crystal	system	functional	remark	net Bader charge on the adsorbate's original atoms [e]	VL shift upon adsorption [eV]	modulus of the adsorbate's Hirshfeld-projected spin magnetic moment [Bohr magnetons]
GaEt3 adsorbed on fluorinated rutile TiO2(110), with 5.2 terminal F and 5.2 bridging F per nm²	coverage 0.87 per nm², reacted: split into GaC4H10 (on F) and C2H5 (on F), 1 Ga-C bond opened	r2SCAN+rVV10	a self-trapped state could be lower; the gap nearly closes, so it's sensitive to the cell and method; the surface is metastable, as it has a lower form	1.57	-2.05	0.00
HBr adsorbed on the clean NiO(100) surface	coverage 0.73 per nm², reacted: split into Br (on Ni) and H (on O), 1 Br-H bond opened	r2SCAN+rVV10	no Hubbard U	-0.05	0.81	0.07